First-principles data

Q: What does a search for surface states (r2SCAN+rVV10) give for AlCuP4Si2 in I-4 (remark: may differ on a face or cut of like energy)?
A: The calculated part of the gap that surface states fill is 0.91 eV, the calculated reach of filled surface states into the gap is 0.26 eV and the calculated reach of empty surface states into the gap is 0.65 eV.

Task: estimate the r²SCAN result for Ra2BaLaPd4 in Pm.
Answer: elongation of the equilibrium shape 1.11, flatness of the equilibrium shape 1.13, share of the equilibrium shape on its main form of face 27 %, mean surface energy of the equilibrium shape 0.53 J/m², formation energy of a 5 nm particle -0.427 eV per atom and sphericity of the equilibrium shape 0.92

Q: What does r²SCAN give for HfPb2Ti in I4/mmm?
A: The volume is 22.2 Å³ per atom.

Task: estimate the HSE result for Ag2HgSnTeS3 in Cm.
Answer: calculated band gap 0.66 eV

Task: estimate the r²SCAN result for Ti4C3N in C2/m.
Answer: density 5.03 g/cm³, energy above competing phases 0 meV/atom, cohesive energy 7.05 eV/atom and states at Fermi level 0.20 per eV per atom

Q: What does r²SCAN give for the (010) surface of Mn5Sb2Sn10V in F222 (remark: on the Sn side of (010), next to Mn)?
A: The barrier to splitting gaseous H2 in r2SCAN is 0.41 eV, the transition-state energy for splitting H2 in r2SCAN is 0.41 eV and the energy of H2's fragments side by side in r2SCAN is -0.06 eV.

Q: What does r²SCAN give for Al2Hf2O7 in Fd-3m?
A: The electronic permittivity by r2SCAN is 4.26.

Q: What does r²SCAN give for the (11-23) surface of Ti9O2N4 in P-3c1?
A: The adsorption energy of whole H2 in r2SCAN is -0.51 eV.

Q: What does r2SCAN+rVV10 give for the (10-13) surface of N6Sc7Zr2 in P-31m?
A: The work function is 3.58 eV.

Task: estimate the r2SCAN+rVV10 result for Hf2Se6Ta in P-31m.
Answer: density 7.79 g/cm³, energy above competing phases 44 meV/atom, cohesive energy 5.51 eV/atom and states at Fermi level 0.38 per eV per atom

Task: estimate the HSE result for LuAP (AlLuO3).
Answer: volume 9.9 Å³ per atom

Task: estimate the r²SCAN result for AlP3Zn in Pnn2.
Answer: volume 20.1 Å³ per atom